We ran DD-r2SCAN on In_Hf–Hᵢ in monoclinic hafnia in P2₁/c (μ_tot(q = +1) = 1 μB, μ_tot(q = 0) = 0 μB) (remark: the host also self-traps holes; such values missed their lab check) and found that its vertical optical ionization energy, hole to the valence band, initial charge state +1 is 2.39 eV.